{"formula": "WNbIr2O8", "sg": "Pmmm", "xc": "MACE-MPA-0 (machine-learned potential)", "Voigt–Reuss–Hill shear modulus [GPa]": 74.29, "Young's modulus E in the Hill approximation [GPa]": 200.6}
{"formula": "TaWO₄", "sg": "Cmmm, #65", "xc": "PET-OMAD-S (machine-learned potential)", "Voigt–Reuss–Hill shear modulus [GPa]": 120.9, "Young's modulus E in the Hill approximation [GPa]": 316.6, "Poisson's ratio (Voigt–Reuss–Hill average)": 0.309, "speed of sound (longitudinal, polycrystalline) [km s⁻¹]": 6.462, "isotropic aggregate V_S [km s⁻¹]": 3.396, "θ_D from elastic constants [K]": 503.5}
{"formula": "Ge₂N₂O", "sg": "Cmc2₁, #36", "xc": "MACE-MPA-0 (machine-learned potential)", "Voigt–Reuss–Hill shear modulus [GPa]": 50.52, "Young's modulus E in the Hill approximation [GPa]": 125.6, "Poisson's ratio (Voigt–Reuss–Hill average)": 0.243, "speed of sound (longitudinal, polycrystalline) [km s⁻¹]": 5.787, "isotropic aggregate V_S [km s⁻¹]": 3.373, "θ_D from elastic constants [K]": 460.5}
{"formula": "SnO", "sg": "Pmn21", "xc": "rev-vdW-DF2", "Voigt–Reuss–Hill shear modulus [GPa]": 13.22, "Young's modulus E in the Hill approximation [GPa]": 32.33, "E − E(P4/nmm) [meV/atom]": 79.28, "Poisson's ratio (Voigt–Reuss–Hill average)": 0.223}